Computed values

[PET-MAD-S 1.6 (machine-learned potential)] triclinic ZnCdSb8 [P-1]: bulk modulus K = 29 GPa
[GGA-PBEsol] orthorhombic Pt3Ni2Al [Cmmm]: bulk modulus K = 235 GPa
[GGA-PBEsol] tetragonal Ca4Fe4P4CN3 [I4mm]: bulk modulus K = 140 GPa
[GGA-PBEsol] hexagonal V2MoTiN4 [P-6m2], constrained to the V2MoCrN4 lattice: bulk modulus K = 412 GPa
[GGA-PBEsol] orthorhombic ScCN2F [Cmcm]: bulk modulus K = 75 GPa
[HSE] K2HgSiSe4 [I-42m]: bulk modulus K = 22 GPa
[WC] cubic NiAlGe [F-43m]: bulk modulus K = 132 GPa
[MACE-MPA-0 (machine-learned potential)] monoclinic BaPd2O4 [P21/m]: bulk modulus K = 68 GPa
[PET-OMAD-S (machine-learned potential)] Al5P2AsSb2 [P1]: bulk modulus K = 65 GPa
[rev-vdW-DF2] KPb2F5 [I4/mmm]: bulk modulus K = 28 GPa
[HSE] orthorhombic BaCa2Sn4 [Immm]: bulk modulus K = 36 GPa
[HISS] orthorhombic Ba3Ga2Ge2 [Immm]: bulk modulus K = 38 GPa
[HSE] PdIn2 [I4/mcm]: bulk modulus K = 82 GPa
[MACE-MPA-0 (machine-learned potential)] orthorhombic BaIr2Cd5 [Immm]: bulk modulus K = 46 GPa
[PET-MAD-S 1.6 (machine-learned potential)] orthorhombic MgZnSeTe [Pmm2]: bulk modulus K = 46 GPa
[r²SCAN+rVV10] orthorhombic silicon monotelluride [Cmc21], relaxed from Cmc2_1: bulk modulus K = 28 GPa